PBEsol on HSE06 geometries gives a manganese–nitrogen defect pair (Mn_Ga–N_i) in alpha-GaN (charge +1, spin 2, about Cs symmetry, nucleus: Ga with 4 N at 1.90 to 2.01 Å, 3.44 Å from the atom with the most spin, mean of 2 alike) (remark: a state with opposed spins is lower; not HSE06's ground state) a C_Q(⁶⁹Ga) of 49.0 MHz and a N↑ − N↓ in the atom's Voronoi cell of 0.031 electrons. r2SCAN on HSE06 geometries gives molybdenum incorporated on the gallium sublattice (MoGa) in beta-Ga2O3 (C2/m) (charge 0, spin 3/2, on the Ga site with 6 O at a mean 2.00 Å, about Cs symmetry, nucleus: Ga with 6 O at 1.93 to 2.09 Å, 3.12 Å from the atom with the most spin, mean of 2 alike) a C_Q(⁶⁹Ga) of 11.6 MHz and a N↑ − N↓ in the atom's Voronoi cell of 0.007 electrons.